Simulation summary

| Formula | Method | Result |
|---|---|---|
| −2%-strained Si(111) with a mixed 2:1 H/I termination | VASP (PBE) | grafting energy -0.248 eV per site; ionisation potential 4.79 eV; electron affinity 4.43 eV |
| diamond (111) with mixed Cl/F/H termination (1/3 ML each) under +2% strain | VASP (PBE) | grafting energy 0.893 eV per site; ionisation potential 6.14 eV; electron affinity 2.13 eV |
| Si(111) with mixed H/I/SH termination (1/3 ML each) under −2.5% strain | PBEsol | grafting energy -0.379 eV per site |